According to PET-OMAD-S (machine-learned potential), Nb2Mo3 (R-3m) (at 2 GPa) has a min. optical phonon freq. at Γ (imag. as negative) of 190.7 1/cm. At the MACE-MPA-0 (machine-learned potential) level, Na2H2ClF3 (No. 6) ((001) plane strained biaxially by +1.5%) shows a min. optical phonon freq. at Γ (imag. as negative) of 52.67 1/cm. At the GGA-PBEsol level, CsSrBiBr6 (No. 149) ((11-20) plane strained biaxially by +0.8%) shows a min. optical phonon freq. at Γ (imag. as negative) of 13.41 1/cm, a mean electronic dielectric constant ε_∞ of 3.101 and a directionally averaged long-wavelength refractive index of 1.761. At the DFT-LDA level, Au3In (No. 221) shows a min. optical phonon freq. at Γ (imag. as negative) of 69.02 1/cm. At the DFT-LDA level, YSi2 (No. 191) (under uniaxial strain of +3.6% in the [1-100] direction) shows a min. optical phonon freq. at Γ (imag. as negative) of 139.0 1/cm. According to PET-OMat-S (machine-learned potential), stannite Cu2HgSnS4 (+2% strain along [110], no Poisson relaxation) has a min. optical phonon freq. at Γ (imag. as negative) of 43.05 1/cm. According to PET-OMat-S (machine-learned potential), CaTaIr (No. 129) has a min. optical phonon freq. at Γ (imag. as negative) of 98.51 1/cm. At the MACE-MPA-0 (machine-learned potential) level, Rh3Cu (No. 123) shows a min. optical phonon freq. at Γ (imag. as negative) of 117.0 1/cm.